Computed values

orthorhombic Pd2InGa5 [Immm] was studied in r²SCAN, where its real part of the dielectric function at 633 nm equals -14 and its imaginary relative permittivity (2nk) at 633 nm equals 23.
Within r²SCAN, monoclinic Rh2AuZn8 [C2/m] is found to have a real part of the dielectric function at 633 nm of -5.0 and an imaginary relative permittivity (2nk) at 633 nm of 18.